Crystal  System  Functional  Shortest O-Ni bond length between adsorbate and surface [angstrom]
iPrOH adsorbed on bare Ni(111)  coverage 1.20 per nm², intact  vdW-DF2  2.21